Simulation summary

MgCd$_3$Te$_4$ (space group P$\bar{4}$3m, #215), Al$_\text{i}$ center | r²SCAN+rVV10, against HSE06's band edges | deepest defect level measured from the nearest band edge 0.89 eV